Simulation summary

Calculations on the abstraction MoI₄(g) + H(g) → MoI₃(g) + HI(g) with ωB97X-D3(BJ) yield a Hirshfeld charge on the Mo in the first product of 0.35 e, a H-I distance (new bond in the second product) of 1.61 Å and a H-I Mayer bond order (new bond in the second product) of 0.99.

Calculations on gaseous Ta(C5Me5)(C7H7) (C7H7 has SMILES C1=CC=C[CH-]C=C1) (from the crystal with space group Pnma, 4 formula units per primitive cell, an ordered model of a disordered crystal) with rev-vdW-DF2 yield a dipole moment of 2.98 D and a mean Ta-C bond length of 2.338 Å.

With r2SCAN on r2SCAN+rVV10 geometries, we obtain for a surface O atom (bonded to H, Ga and In; donating an H bond to O; 2.7 Å below the surface's top heavy atom) of OH-terminated amorphous InGaZnO₄ (6.9 OH nm⁻²) (remark: one small patch, and a learned potential made the glass; the surface is metastable, as it has a lower form) a Bader charge of O (ground state) of -1.35 e and a Bader charge of O (with the core hole, counting its charge) of -0.85 e.

With r²SCAN, we obtain for vanadium on the Si site next to S on the C site in 4H-SiC [P6₃mc] (4H polytype, charge +2, Cs but nearly C3v symmetry, atom: the defect's S, with 3 Si and 1 V as neighbours) an on-site force constant (stiffest axis, with all other atoms held) of 18.9 eV/Å², an on-site force constant (middle axis, with all other atoms held) of 18.6 eV/Å² and an on-site force constant (softest axis, with all other atoms held) of 16.6 eV/Å².